Relaxed structures from a DFT study of GaMe3 adsorbed on GaN(10-10), with one NH2 on each top Ga and one H on each top N

They can include metastable forms and reference structures, such as a clean host or a free molecule. Learned potentials proposed many of the starting structures, and made any amorphous part.

A slab (C3Ga49H45N60), relaxed in r2SCAN+rVV10 with the first 72 atoms held:
157
Lattice="10.8451 0 0 -4.9375 9.0948 0 0 0 35" pbc="T T F"
H 2.153 0.94 5
H 4.947 2.454 5.001
H 7.739 3.969 5
H -0.313 5.485 5.001
H 2.476 7.003 5
H 5.271 8.517 5.001
H 4.32 0.944 5.148
H 7.113 2.458 5.148
H -0.94 3.975 5.149
H 1.854 5.49 5.149
H 4.644 7.007 5.148
H -3.407 8.523 5.148
N 1.445 0.383 5.471
N 4.237 1.899 5.471
N 7.03 3.414 5.471
N -1.023 4.93 5.472
N 1.769 6.446 5.472
N 4.561 7.962 5.471
H 8.385 1.216 6.479
H 0.332 2.733 6.479
H 3.125 4.248 6.479
H 5.918 5.764 6.479
H -2.135 7.279 6.479
H 0.656 8.796 6.479
Ga 1.394 0.711 7.309
Ga 4.186 2.227 7.309
Ga 6.979 3.743 7.309
Ga -1.074 5.258 7.309
Ga 1.718 6.775 7.31
Ga 4.51 8.29 7.309
N 8.537 0.934 7.448
N 0.484 2.45 7.448
N 3.276 3.966 7.448
N 6.068 5.481 7.448
N -1.985 6.997 7.448
N 0.807 8.513 7.448
Ga 6.809 0.778 8.312
N 3.084 0.95 8.274
Ga -1.244 2.294 8.312
N 5.876 2.466 8.274
Ga 1.548 3.81 8.312
N 8.668 3.982 8.274
Ga 4.341 5.326 8.312
N 0.615 5.498 8.275
Ga -3.712 6.841 8.312
N 3.407 7.013 8.274
Ga -0.92 8.357 8.312
N 6.199 8.529 8.274
N 7.122 0.198 10.128
Ga 2.789 1.514 10.105
N -0.93 1.714 10.127
Ga 5.582 3.03 10.106
N 1.862 3.23 10.127
Ga 8.374 4.546 10.106
N 4.654 4.745 10.127
Ga 0.321 6.062 10.106
N -3.399 6.261 10.127
Ga 3.113 7.577 10.106
N -0.607 7.777 10.128
Ga 5.905 9.093 10.105
Ga 5.421 0.001 11.048
N 1.697 0.198 11.031
Ga 8.213 1.517 11.047
N 4.489 1.714 11.031
Ga 0.16 3.033 11.048
N 7.282 3.229 11.032
Ga 2.952 4.549 11.048
N -0.771 4.745 11.031
Ga 5.745 6.064 11.048
N 2.021 6.261 11.031
Ga -2.309 7.58 11.048
N 4.813 7.777 11.031
Ga 1.394 0.759 12.862
N 8.519 0.956 12.876
Ga 4.187 2.275 12.862
N 0.465 2.471 12.875
Ga 6.978 3.791 12.864
N 3.256 3.987 12.877
Ga -1.075 5.307 12.866
N 6.049 5.503 12.876
Ga 1.718 6.822 12.863
N -2.005 7.019 12.88
Ga 4.509 8.337 12.862
N 0.789 8.534 12.875
Ga 6.818 0.757 13.798
N 3.095 0.955 13.782
Ga -1.236 2.276 13.794
N 5.888 2.471 13.783
Ga 1.555 3.791 13.796
N 8.678 3.987 13.79
Ga 4.349 5.303 13.802
N 0.627 5.504 13.789
Ga 7.139 6.817 13.803
N 3.419 7.016 13.782
Ga -0.908 8.337 13.8
N 6.212 8.533 13.782
Ga 10.827 0.018 15.596
N 7.117 0.194 15.621
Ga 2.786 1.541 15.597
N -0.931 1.722 15.624
Ga 5.571 3.046 15.601
N 1.852 3.233 15.626
Ga 8.368 4.559 15.612
N 4.658 4.746 15.627
Ga 0.319 6.077 15.611
N 7.442 6.251 15.634
Ga 3.105 7.594 15.6
N -0.6 7.775 15.629
N 1.714 0.172 16.455
N 4.506 1.688 16.477
N 7.297 3.19 16.483
N -0.756 4.723 16.491
N 2.046 6.229 16.484
N 4.827 7.752 16.473
Ga 8.234 1.461 16.59
Ga 0.169 3.016 16.568
Ga 2.982 4.503 16.599
Ga 5.758 6.042 16.601
Ga -2.287 7.541 16.573
Ga 0.494 9.067 16.597
H 1.562 0.449 17.424
H 4.271 2.057 17.408
H 7.106 3.473 17.445
H -0.949 5.098 17.429
H 1.909 6.572 17.437
H 4.647 8.148 17.405
N 8.653 0.796 18.298
N 3.302 3.78 18.305
N -1.964 6.959 18.321
N 0.43 2.49 18.41
N 5.874 5.516 18.397
N 0.9 8.576 18.364
H 7.887 0.193 18.603
H -0.014 1.582 18.554
H 1.43 2.372 18.579
H 4.194 4.165 18.628
H 0.497 7.713 18.712
H 8.467 4.026 18.832
H 6.739 5.152 18.775
H -2.815 6.709 18.811
H 0.817 5.636 18.942
H -1.483 7.641 18.897
H 8.743 1.514 19.01
H 2.618 4.077 18.995
H 5.643 0.193 19.06
H 5.513 6.186 19.066
C 8.685 3.825 19.885
C 0.749 5.316 19.986
Ga -0.192 3.563 20.13
H 8.044 3.008 20.227
H -2.445 4.72 20.447
H 1.753 5.341 20.417
H 0.152 6.068 20.508
H -0.081 1.302 21.385
H 1.486 2.116 21.464
C 0.405 2.274 21.505
H 0.169 2.631 22.511

A slab (C3Ga49H45N60), relaxed in r2SCAN+rVV10 with the first 72 atoms held:
157
Lattice="10.8451 0 0 -4.9375 9.0948 0 0 0 35" pbc="T T F"
H 2.153 0.94 5
H 4.947 2.454 5.001
H 7.739 3.969 5
H -0.313 5.485 5.001
H 2.476 7.003 5
H 5.271 8.517 5.001
H 4.32 0.944 5.148
H 7.113 2.458 5.148
H -0.94 3.975 5.149
H 1.854 5.49 5.149
H 4.644 7.007 5.148
H -3.407 8.523 5.148
N 1.445 0.383 5.471
N 4.237 1.899 5.471
N 7.03 3.414 5.471
N -1.023 4.93 5.472
N 1.769 6.446 5.472
N 4.561 7.962 5.471
H 8.385 1.216 6.479
H 0.332 2.733 6.479
H 3.125 4.248 6.479
H 5.918 5.764 6.479
H -2.135 7.279 6.479
H 0.656 8.796 6.479
Ga 1.394 0.711 7.309
Ga 4.186 2.227 7.309
Ga 6.979 3.743 7.309
Ga -1.074 5.258 7.309
Ga 1.718 6.775 7.31
Ga 4.51 8.29 7.309
N 8.537 0.934 7.448
N 0.484 2.45 7.448
N 3.276 3.966 7.448
N 6.068 5.481 7.448
N -1.985 6.997 7.448
N 0.807 8.513 7.448
Ga 6.809 0.778 8.312
N 3.084 0.95 8.274
Ga -1.244 2.294 8.312
N 5.876 2.466 8.274
Ga 1.548 3.81 8.312
N 8.668 3.982 8.274
Ga 4.341 5.326 8.312
N 0.615 5.498 8.275
Ga -3.712 6.841 8.312
N 3.407 7.013 8.274
Ga -0.92 8.357 8.312
N 6.199 8.529 8.274
N 7.122 0.198 10.128
Ga 2.789 1.514 10.105
N -0.93 1.714 10.127
Ga 5.582 3.03 10.106
N 1.862 3.23 10.127
Ga 8.374 4.546 10.106
N 4.654 4.745 10.127
Ga 0.321 6.062 10.106
N -3.399 6.261 10.127
Ga 3.113 7.577 10.106
N -0.607 7.777 10.128
Ga 5.905 9.093 10.105
Ga 5.421 0.001 11.048
N 1.697 0.198 11.031
Ga 8.213 1.517 11.047
N 4.489 1.714 11.031
Ga 0.16 3.033 11.048
N 7.282 3.229 11.032
Ga 2.952 4.549 11.048
N -0.771 4.745 11.031
Ga 5.745 6.064 11.048
N 2.021 6.261 11.031
Ga -2.309 7.58 11.048
N 4.813 7.777 11.031
Ga 1.394 0.759 12.863
N 8.516 0.956 12.88
Ga 4.185 2.273 12.862
N 0.465 2.471 12.874
Ga 6.979 3.79 12.862
N 3.258 3.987 12.876
Ga -1.074 5.307 12.862
N 6.049 5.503 12.875
Ga 1.717 6.823 12.864
N -2.005 7.018 12.877
Ga 4.509 8.339 12.866
N 0.787 8.534 12.877
Ga 6.816 0.753 13.804
N 3.095 0.953 13.782
Ga -1.233 2.274 13.799
N 5.888 2.469 13.782
Ga 1.557 3.789 13.797
N 8.679 3.987 13.783
Ga 4.348 5.307 13.794
N 0.627 5.503 13.784
Ga 7.139 6.822 13.797
N 3.417 7.019 13.791
Ga -0.912 8.334 13.803
N -4.635 8.535 13.788
Ga -0.005 0.016 15.61
N 7.118 0.187 15.637
Ga 2.78 1.53 15.6
N -0.926 1.712 15.627
Ga 5.566 3.049 15.595
N 1.855 3.225 15.619
Ga -2.474 4.574 15.598
N 4.652 4.753 15.623
Ga 0.309 6.077 15.603
N 7.435 6.265 15.627
Ga 3.107 7.59 15.613
N -0.604 7.777 15.629
N 1.72 0.166 16.484
N 4.503 1.689 16.471
N 7.298 3.204 16.454
N -0.755 4.718 16.479
N 2.036 6.221 16.484
N 4.829 7.755 16.491
Ga 8.234 1.479 16.574
Ga 0.171 3.002 16.595
Ga 2.971 4.491 16.587
Ga 5.752 6.046 16.567
Ga -2.281 7.536 16.603
Ga 0.495 9.074 16.603
H 1.578 0.521 17.433
H 4.324 2.083 17.403
H 7.144 3.482 17.423
H -0.991 5.087 17.41
H 1.852 6.501 17.448
H 4.646 8.129 17.431
N 8.56 0.913 18.327
N 0.574 2.462 18.349
N 3.386 3.819 18.295
N -1.97 6.811 18.309
N 5.996 5.514 18.408
N 0.589 8.567 18.405
H 5.555 4.603 18.541
H 2.639 3.189 18.592
H 6.994 5.401 18.59
H -1.088 7.212 18.639
H 0.078 1.642 18.681
H 7.716 0.585 18.785
H 3.204 7.138 18.792
H 1.426 8.149 18.793
H 8.954 1.629 18.927
H 3.46 4.529 19.016
H -2.664 7.101 18.991
H -4.405 8.646 19.03
H 5.202 0.169 19.065
H 0.451 3.178 19.056
C 3.384 6.879 19.839
H 2.712 6.065 20.122
Ga 5.34 6.564 20.131
C 6.327 8.291 20.059
H 3.105 7.754 20.435
H -3.527 8.273 20.521
H 5.739 9.048 20.587
H 5.343 4.265 21.321
H 6.924 5.036 21.493
C 5.846 5.221 21.492
H 5.574 5.553 22.496

A slab (C3Ga49H45N60), relaxed in r2SCAN+rVV10 with the first 72 atoms held:
157
Lattice="10.8451 0 0 -4.9375 9.0948 0 0 0 35" pbc="T T F"
H 2.153 0.94 5
H 4.947 2.454 5.001
H 7.739 3.969 5
H -0.313 5.485 5.001
H 2.476 7.003 5
H 5.271 8.517 5.001
H 4.32 0.944 5.148
H 7.113 2.458 5.148
H -0.94 3.975 5.149
H 1.854 5.49 5.149
H 4.644 7.007 5.148
H -3.407 8.523 5.148
N 1.445 0.383 5.471
N 4.237 1.899 5.471
N 7.03 3.414 5.471
N -1.023 4.93 5.472
N 1.769 6.446 5.472
N 4.561 7.962 5.471
H 8.385 1.216 6.479
H 0.332 2.733 6.479
H 3.125 4.248 6.479
H 5.918 5.764 6.479
H -2.135 7.279 6.479
H 0.656 8.796 6.479
Ga 1.394 0.711 7.309
Ga 4.186 2.227 7.309
Ga 6.979 3.743 7.309
Ga -1.074 5.258 7.309
Ga 1.718 6.775 7.31
Ga 4.51 8.29 7.309
N 8.537 0.934 7.448
N 0.484 2.45 7.448
N 3.276 3.966 7.448
N 6.068 5.481 7.448
N -1.985 6.997 7.448
N 0.807 8.513 7.448
Ga 6.809 0.778 8.312
N 3.084 0.95 8.274
Ga -1.244 2.294 8.312
N 5.876 2.466 8.274
Ga 1.548 3.81 8.312
N 8.668 3.982 8.274
Ga 4.341 5.326 8.312
N 0.615 5.498 8.275
Ga -3.712 6.841 8.312
N 3.407 7.013 8.274
Ga -0.92 8.357 8.312
N 6.199 8.529 8.274
N 7.122 0.198 10.128
Ga 2.789 1.514 10.105
N -0.93 1.714 10.127
Ga 5.582 3.03 10.106
N 1.862 3.23 10.127
Ga 8.374 4.546 10.106
N 4.654 4.745 10.127
Ga 0.321 6.062 10.106
N -3.399 6.261 10.127
Ga 3.113 7.577 10.106
N -0.607 7.777 10.128
Ga 5.905 9.093 10.105
Ga 5.421 0.001 11.048
N 1.697 0.198 11.031
Ga 8.213 1.517 11.047
N 4.489 1.714 11.031
Ga 0.16 3.033 11.048
N 7.282 3.229 11.032
Ga 2.952 4.549 11.048
N -0.771 4.745 11.031
Ga 5.745 6.064 11.048
N 2.021 6.261 11.031
Ga -2.309 7.58 11.048
N 4.813 7.777 11.031
Ga 1.393 0.76 12.866
N 8.518 0.956 12.877
Ga 4.185 2.276 12.863
N 0.464 2.472 12.879
Ga 6.978 3.788 12.863
N 3.256 3.987 12.878
Ga -1.074 5.305 12.861
N 6.051 5.503 12.875
Ga 1.718 6.821 12.862
N -2.004 7.019 12.874
Ga 4.509 8.339 12.864
N 0.788 8.533 12.875
Ga 6.816 0.756 13.798
N 3.093 0.956 13.79
Ga 9.611 2.27 13.804
N 5.886 2.47 13.782
Ga 1.558 3.787 13.805
N -2.163 3.985 13.783
Ga 4.35 5.306 13.799
N 0.626 5.5 13.781
Ga 7.14 6.823 13.793
N 3.42 7.018 13.782
Ga -0.913 8.339 13.793
N -4.635 8.536 13.792
Ga 10.828 0.007 15.614
N 7.12 0.197 15.621
Ga 2.794 1.538 15.611
N 9.915 1.705 15.638
Ga 5.569 3.045 15.602
N 1.861 3.224 15.636
Ga 8.358 4.566 15.595
N 4.655 4.745 15.622
Ga 0.319 6.087 15.595
N -3.401 6.269 15.623
Ga 3.106 7.595 15.602
N -0.612 7.781 15.62
N 1.715 0.174 16.488
N 4.512 1.681 16.491
N 7.296 3.205 16.463
N -0.756 4.719 16.466
N 2.037 6.235 16.466
N 4.828 7.739 16.491
Ga 8.224 1.488 16.589
Ga 0.177 2.998 16.594
Ga 2.973 4.518 16.599
Ga 5.761 6.016 16.597
Ga -2.291 7.554 16.553
Ga 0.511 9.059 16.598
H 4.333 2.075 17.424
H 7.138 3.575 17.407
H -0.916 5.027 17.425
H 1.811 6.568 17.409
H 4.595 8.082 17.43
H 1.577 0.443 17.462
N 8.46 0.855 18.34
N 3.356 3.921 18.332
N 6.221 5.369 18.307
N 0.805 8.327 18.308
N 0.483 2.709 18.419
N -2.024 7.065 18.399
H 5.566 4.656 18.617
H -2.468 6.159 18.559
H -1.02 6.967 18.562
H 1.764 8.489 18.607
H 2.516 3.479 18.708
H 9.327 1.183 18.754
H 0.641 1.78 18.787
H 5.93 8.58 18.907
H 7.725 1.154 18.974
H -0.165 3.168 19.048
H 3.579 4.677 18.972
H 6.222 6.083 19.029
H 0.215 8.732 19.028
H 3.37 1.201 19.082
C 6.253 8.392 19.935
C 3.273 0.764 20.08
Ga -2.624 8.115 20.139
H 5.634 7.572 20.313
H 0.061 0.179 20.519
H 4.273 0.732 20.522
H 2.703 1.492 20.666
H -2.565 5.824 21.344
H -0.973 6.591 21.423
C -2.049 6.779 21.479
H -2.263 7.12 22.495

A slab (Ga48H36N60), relaxed in r2SCAN+rVV10 with the first 72 atoms held:
144
Lattice="10.8451 0 0 -4.9375 9.0948 0 0 0 31" pbc="T T F"
H 2.153 0.94 5
H 4.947 2.454 5.001
H 7.739 3.969 5
H -0.313 5.485 5.001
H 2.476 7.003 5
H 5.271 8.517 5.001
H 4.32 0.944 5.148
H 7.113 2.458 5.148
H -0.94 3.975 5.149
H 1.854 5.49 5.149
H 4.644 7.007 5.148
H -3.407 8.523 5.148
N 1.445 0.383 5.471
N 4.237 1.899 5.471
N 7.03 3.414 5.471
N -1.023 4.93 5.472
N 1.769 6.446 5.472
N 4.561 7.962 5.471
H 8.385 1.216 6.479
H 0.332 2.733 6.479
H 3.125 4.248 6.479
H 5.918 5.764 6.479
H -2.135 7.279 6.479
H 0.656 8.796 6.479
Ga 1.394 0.711 7.309
Ga 4.186 2.227 7.309
Ga 6.979 3.743 7.309
Ga -1.074 5.258 7.309
Ga 1.718 6.775 7.31
Ga 4.51 8.29 7.309
N 8.537 0.934 7.448
N 0.484 2.45 7.448
N 3.276 3.966 7.448
N 6.068 5.481 7.448
N -1.985 6.997 7.448
N 0.807 8.513 7.448
Ga 6.809 0.778 8.312
N 3.084 0.95 8.274
Ga -1.244 2.294 8.312
N 5.876 2.466 8.274
Ga 1.548 3.81 8.312
N 8.668 3.982 8.274
Ga 4.341 5.326 8.312
N 0.615 5.498 8.275
Ga -3.712 6.841 8.312
N 3.407 7.013 8.274
Ga -0.92 8.357 8.312
N 6.199 8.529 8.274
N 7.122 0.198 10.128
Ga 2.789 1.514 10.105
N -0.93 1.714 10.127
Ga 5.582 3.03 10.106
N 1.862 3.23 10.127
Ga 8.374 4.546 10.106
N 4.654 4.745 10.127
Ga 0.321 6.062 10.106
N -3.399 6.261 10.127
Ga 3.113 7.577 10.106
N -0.607 7.777 10.128
Ga 5.905 9.093 10.105
Ga 5.421 0.001 11.048
N 1.697 0.198 11.031
Ga 8.213 1.517 11.047
N 4.489 1.714 11.031
Ga 0.16 3.033 11.048
N 7.282 3.229 11.032
Ga 2.952 4.549 11.048
N -0.771 4.745 11.031
Ga 5.745 6.064 11.048
N 2.021 6.261 11.031
Ga -2.309 7.58 11.048
N 4.813 7.777 11.031
Ga 1.393 0.759 12.864
N 8.518 0.956 12.879
Ga 4.185 2.274 12.861
N 0.465 2.471 12.877
Ga 6.978 3.79 12.864
N 3.257 3.987 12.876
Ga -1.074 5.307 12.861
N 6.049 5.503 12.876
Ga 1.717 6.822 12.864
N -2.004 7.019 12.875
Ga 4.509 8.339 12.864
N 0.789 8.534 12.878
Ga 6.818 0.755 13.802
N 3.095 0.954 13.785
Ga -1.233 2.272 13.802
N 5.886 2.467 13.781
Ga 1.558 3.789 13.799
N -2.163 3.986 13.78
Ga 4.348 5.307 13.797
N 0.627 5.502 13.784
Ga 7.14 6.823 13.797
N 3.417 7.02 13.787
Ga -0.912 8.336 13.799
N 6.209 8.536 13.787
Ga 10.834 0.007 15.61
N 7.125 0.193 15.636
Ga 2.781 1.531 15.604
N 9.915 1.708 15.636
Ga 5.562 3.051 15.595
N 1.856 3.227 15.626
Ga -2.475 4.576 15.594
N 4.645 4.748 15.621
Ga 0.314 6.08 15.603
N -3.398 6.27 15.621
Ga 3.114 7.591 15.61
N -0.603 7.779 15.626
N 7.293 3.211 16.445
N 1.715 0.168 16.483
N 4.504 1.683 16.485
N -0.752 4.718 16.484
N 2.038 6.231 16.482
N 4.833 7.742 16.483
Ga 8.226 1.494 16.578
Ga 0.173 3 16.591
Ga 2.97 4.505 16.589
Ga 5.771 6.015 16.593
Ga -2.283 7.541 16.589
Ga 0.504 9.067 16.59
H 1.575 0.52 17.432
H 4.322 2.079 17.415
H 7.112 3.546 17.394
H -0.985 5.086 17.415
H 1.819 6.541 17.432
H 4.656 8.068 17.438
N 3.333 3.862 18.319
N -1.94 6.887 18.319
N 0.779 8.429 18.349
N 8.493 0.999 18.38
N 0.558 2.425 18.351
N 6.022 5.553 18.383
H 0.05 1.594 18.635
H 2.565 3.276 18.642
H -1.029 7.211 18.641
H 1.752 8.409 18.633
H 5.535 4.718 18.686
H 6.988 5.507 18.686
H 7.605 0.948 18.868
H 9.018 1.717 18.87
H 3.478 4.584 19.017
H -2.623 7.161 19.017
H 0.386 3.121 19.068
H 0.286 8.949 19.068
